V3Mo3Al [P-1, No. 2], (100) facet, slab thickness = 10.2 Å by hybrid DFT (HSE06) => workfunction 4.3 eV
LaZn2In, (001)-oriented film, thickness ≈ 8 Å, indices referred to the ordered cell, Sn substituted for the outermost In by DFT (LDA) => workfunction 3.5 eV
Sr2Pt2In [C2/c, No. 15], (010) facet, slab thickness = 11.9 Å by DFT (r2SCAN) => workfunction 3.0 eV
Hf2WTiO8 [Imm2, No. 44], (010) facet, slab thickness = 10.1 Å by DFT (PBEsol) (remark: doubtful) => workfunction 3.8 eV
Ag2Zn3Ga2 [C2/m, No. 12], (100) facet, slab thickness = 4.3 Å by r²SCAN+SOC => workfunction 4.3 eV
Cu5Sn [Cmmm, No. 65], (100) facet, slab thickness = 7.6 Å by DFT (PBEsol) => workfunction 4.5 eV
Ru5Pt4 [I4/mmm, No. 139], (100) facet, slab thickness = 8.1 Å by optB88-vdW => workfunction 4.6 eV
ScSbSe2Te, As substituting for Te (next to 3 Sb) in a sheet, 1 in 6 by AM05 (remark: doubtful) => workfunction 5.0 eV
LaScPd2Ga2 [P-3m1, No. 164], (10-10) facet, slab thickness = 7.7 Å by HSE03+SOC => workfunction 3.7 eV
La2NiCuO6 [R-3], (11-20) surface, 8.2 Å film by DFT (PBEsol) => workfunction 5.7 eV
La2IrAg [R-3m, No. 166], (11-20) facet, slab thickness = 12.6 Å by DFT (PBEsol) => workfunction 3.2 eV
Ta2WB2 [P4/mbm, No. 127], (100) facet, slab thickness = 18.2 Å by DFT (PBEsol) => workfunction 4.4 eV
Ba2SrMg [P4/mmm, No. 123], (110) facet, slab thickness = 9.2 Å by DFT (PBEsol) => workfunction 2.6 eV
RuRhCoAl [P3m1], (11-20) surface, 6.8 Å film by DFT (r2SCAN) => workfunction 4.4 eV
Sc5IrZn4 [P4/mmm, No. 123], (110) facet, slab thickness = 9.3 Å by BLYP => workfunction 2.6 eV
Fe2Co3, (0001)-oriented film, ~10 Å thick ({111} of the parent cubic lattice), outermost Fe replaced by Ru by DFT (r2SCAN) (remark: doubtful) => workfunction 5.4 eV
Ag2AsS3 [Imm2, No. 44], (010) facet, slab thickness = 17.1 Å by hybrid DFT (HSE06) => workfunction 5.8 eV
Ba2Pt2In [C2/c, No. 15], (100) facet, slab thickness = 10.1 Å by HISS => workfunction 2.3 eV
Rh3Al [I4/mmm, No. 139], (100) facet, slab thickness = 3.8 Å by BEEF-vdW => workfunction 5.1 eV
CaAuSb, (10-10)-oriented film, ~8 Å thick, outermost Au replaced by In by DFT (r2SCAN) => workfunction 4.6 eV
Ti3PN [Cmcm, No. 63], (110) facet, slab thickness = 6.0 Å by DFT (r2SCAN) => workfunction 3.5 eV
BaPtZn [P-6m2, No. 187], (11-20) facet, slab thickness = 4.4 Å by hybrid DFT (HSE06) => workfunction 2.6 eV
Y2Pd2Au [P4/mbm, No. 127], (100) facet, slab thickness = 11.1 Å by rMS-RPBEl => workfunction 3.0 eV
Zr2NbRh [P4/mmm, No. 123], (110) facet, slab thickness = 9.3 Å by DFT (r2SCAN) => workfunction 4.0 eV
MoIr8 [I4/mmm, No. 139], (100) facet, slab thickness = 8.1 Å by hybrid DFT (HSE06) => workfunction 4.6 eV
Ir2In5, (001)-oriented film, ~11 Å thick, outermost In replaced by La by DFT (r2SCAN) => workfunction 4.1 eV
BaAg2Al2 [P4/nmm, No. 129], (100) facet, slab thickness = 4.6 Å by WC => workfunction 2.5 eV
HgSb2 [I4_1/amd, No. 141], (110) facet, slab thickness = 6.2 Å by DFT (r2SCAN) => workfunction 4.5 eV
LaIr2GeSi [I4mm, No. 107], (100) facet, slab thickness = 4.1 Å by hybrid DFT (HSE06) (remark: doubtful) => workfunction 4.1 eV
ScZrN2 [R-3m, No. 166], (11-20) facet, slab thickness = 9.6 Å by DFT (r2SCAN) => workfunction 2.4 eV
BaFeRhAs2 [I-4m2, No. 119], (100) facet, slab thickness = 4.0 Å by DFT (PBEsol) => workfunction 4.4 eV
FePd2Zn, (110)-oriented film, thickness ≈ 8 Å by DFT (PBEsol) => workfunction 4.7 eV